At the r2SCAN level, orthorhombic sodium tantalate (NaTaO3) (Cmcm) shows a distance to the next valence band of 0.16 eV.

At the r²SCAN+rVV10 level, monoclinic Y4GaSbTe2 (P2/m) shows an electrons per atom (filled shells, Sb 5s) of 1.5, a band centre from the Fermi level (filled shells, Sb 5s) of -9.56 eV, an electrons per atom (filled shells, Sb 5p) of 3.9, a band centre from the Fermi level (filled shells, Sb 5p) of -2.60 eV, an electrons per atom (filled shells, Te 5s) of 1.6 and a band centre from the Fermi level (filled shells, Te 5s) of -12.14 eV.

At the r2SCAN level, Ba2PdAu2 (C2/m) shows a field gradient Vzz (Pd) of 9.35 ×10²¹ V/m², a field gradient's asymmetry (Pd) of 0.30, a quadrupole coupling size (Pd) of 149 MHz and a highest NQR line (Pd) of 44.0 MHz.

At the r2SCAN level, CoRhGe2 (Pmc21) shows a bulk modulus of 159 GPa.

According to r²SCAN+U, orthorhombic CoSbO4 (Cmmm) has a bulk modulus of 239 GPa.

According to r2SCAN, hexagonal Mg2NiIn (P6_3/mmc) has an interband ε2 (3 eV) of 15 and an interband ε2 (5 eV) of 4.6.

At the r²SCAN+rVV10 level, monoclinic C7H12O6 (P2_1) shows a volume of 7.8 Å³/atom.

According to HSE06, tetragonal Ni5Pt (P4/mmm) has a computed band gap of 0.00 eV.